zircon GdVO4; hybrid DFT (HSE06); calculated band gap: 4.44 eV